Calculated properties

When ZnS (space group F-43m) (in tension along [100], other stresses relaxed) is calculated with PBEsol (remark: past the first instability in r2SCAN), the tensile stress (true) at 47.5% extension is 30.2 GPa, the tensile stress (true) at 50% extension is 30.0 GPa and the tensile stress (true) at 52.5% extension is 29.0 GPa.
When an O atom (neighbours Ga at 1.87 Å (which has 5 O), Zn at 1.93 Å (4 O), Zn at 2.00 Å (3 O); 3.2 Å from the defect) at an O vacancy (charge 0; the missing O was bonded to 1 Ga and 3 Zn; nearest metals Zn at 1.6 Å, Zn at 1.6 Å, Zn at 1.9 Å, Ga at 2.2 Å and Ga at 3.2 Å) in a-GaZnO (Ga:Zn = 1:1) is calculated with HSE06 ΔSCF on r2SCAN geometries (remark: not checked against measurements; a learned potential made the glass), the O 1s core-level binding energy shift relative to the O average in the defect-free film is -0.58 eV.